* chlorinated m-HfO2(-111) with 9.2 Cl/nm², top Hf atom (originally bonded to 4 O and 3 Cl) carrying 1 N2H4, lateral cell area of 1.31 nm²: r²SCAN+rVV10 (remark: includes the strain of a crowded layer) atomic charge of Hf from Bader analysis 2.47 e, combined Bader charge of the ligands 0.11 e, outward displacement of the Hf atom 3.82 Å, bond length from the Hf atom to its nearest bonded surface atom 2.56 Å, number of bonds still linking the Hf atom to the surface 2
* HfF4(100) with one added HfF4 unit, added Hf atom (originally bonded to 6 F) carrying 2 CH3 (the surface has 2 F fewer), 1.52 nm² cell: r²SCAN+rVV10 atomic charge of Hf from Bader analysis 2.59 e, combined Bader charge of the ligands -0.97 e, outward displacement of the Hf atom -0.26 Å, bond length from the Hf atom to its nearest bonded surface atom 2.11 Å, number of bonds still linking the Hf atom to the surface 5
* clean (-111)-oriented slab of monoclinic HfO2, top Hf atom (originally bonded to 6 O) carrying 2 acac (the surface has 2 H on its O atoms), lateral cell area of 1.31 nm²: r²SCAN+rVV10 (remark: a state may be metastable; crowded by its periodic images) atomic charge of Hf from Bader analysis 2.76 e, combined Bader charge of the ligands -1.43 e, outward displacement of the Hf atom 0.06 Å, bond length from the Hf atom to its nearest bonded surface atom 2.05 Å, number of bonds still linking the Hf atom to the surface 5